Simulation summary

Crystal, Symmetry, Theory, Remark, Result
CsY₂AsTe₂, "P-3m1, No. 164", HSE06, -, computed E_g 0.84 eV
YPdAu, "I4mm, No. 107", r2SCAN, with spin-orbit coupling, ΔE vs. competing phases 49 meV per atom
Pb₃Ru₃O₁₀, "P-3m1, No. 164", r2SCAN, -, total magnetic moment per atom 0.00 μB per atom
MgScO(BO3), Pmc21, r2SCAN, -, volume per atom 10.2 Å³/atom
Cs₂Hf₂CP₂, "I4/mmm, No. 139", r2SCAN+rVV10, -, shear modulus μ 35 GPa; E 82 GPa
CsTa₁₄W₂Si₁₆N₄₀, "Amm2, No. 38", r2SCAN, -, compression modulus 82 GPa
(CO₂)(TeF₆), "P-1, No. 2", DD-r2SCANH with spin-orbit coupling, -, offset of the lowest direct gap above the band gap computed with DD-r²SCANH 0.09 eV
(101)-oriented Li₂MgSiTe₄ surface, "I-42m, No. 121", r2SCAN+rVV10, -, VBM depth below vacuum 5.03 eV
Ba₅Bi₂O₂, "P4/mmm, No. 123", HSE06, -, computed smallest direct gap 0.71 eV
Zr13Nb6C18O2, R-3m, r2SCAN, -, heat of formation -1.08 eV/atom
(100)-oriented Al₅Ge surface, "Cmmm, No. 65", r2SCAN, -, workfunction 4.30 eV
Hf2Zr2TiC3N2, C2/m, PBEsol, -, ρ 9.26 g cm⁻³; ΔE vs. competing phases 41 meV per atom; electronic density of states at the Fermi level N(E_F) 0.24 per eV per atom